Computed values

Compound & Symmetry & System & Theory & Remark & Result \\
\hline
tetragonal Bi₂AgAc & P4/nmm & - & PBEsol with the coupling to phonons & - & electronic heat capacity coefficient γel 5.81 mJ/(mol K²) \\
rhombohedral InSbCl₆ & R3 & - & r2SCAN+rVV10 & - & enthalpy of formation -1.23 eV/atom \\
rhombohedral WCa₃O₆ & R3 & - & r2SCAN, of the electrons alone, at long wavelengths & - & index of refraction (n) 1.970; refractive index anisotropy (Δn) 0.023 \\
orthorhombic NaN₃ & Immm & - & HSE06 & without LO-TO splitting & top zone-centre optical mode 2161 cm-1 \\
trigonal PtPd₂H₂ & P3̄m1 & - & r2SCAN & - & magnetization M 0.00 Bohr magnetons per atom \\
NaMgF3 & R3c & - & r2SCAN & - & optical dielectric constant 1.89; lowest zone-centre optical mode frequency 91 cm-1; maximum zone-center phonon frequency with LO-TO splitting 599 cm-1; average polar-mode frequency ⟨ω⟩ 144 cm-1 \\
hexagonal In₃Y₃Lu₂ & P6₃/mcm & - & r2SCAN & - & magnetization M 0.11 Bohr magnetons per atom \\
tetragonal Ni₂CaGe₂ & I4/mmm & - & anisotropic Eliashberg theory in PBEsol & - & superconducting critical temperature Tc (anisotropic Migdal–Eliashberg) 0.3 K \\
hexagonal Rh₆YAs₄ & P6̄m2 & - & r2SCAN & - & magnetization M 0.00 Bohr magnetons per atom \\
Li2TmZn4 & P63/mmc & - & r2SCAN & 4f moments left out & magnetization M 0.00 Bohr magnetons per atom \\
tetragonal Zn₂PdNi & I4/mmm & - & phonons alone in PBEsol, at 300 K & - & electron mean free path λ (300 K) 29.5 nm \\
tetragonal In₂Pd₂Sr & I4/mmm & wavelength: 633, thickness: 10 & PBEsol, from the optical spectrum & - & ωp,intra 5.07 eV \\
CsPtTlP2 & Cmcm & - & r2SCAN+rVV10 & - & calculated density 7.07 g/cc; energy above the convex hull of competing phases 158 meV per atom; cohesion energy 3.70 eV/atom \\
LuBi2O4Cl & P4/mmm & - & r2SCAN+D4 & - & enthalpy of formation -2.27 eV/atom \\
monoclinic ThTe₂Br₂ & C2/m & - & r2SCAN+rVV10 & - & calculated density 6.10 g/cc; energy above the convex hull of competing phases 14 meV per atom; cohesion energy 4.30 eV/atom \\
TaSiSb & P4/nmm & - & r2SCAN & - & calculated density 10.05 g/cc; density of states at the Fermi energy 0.20 per eV per atom \\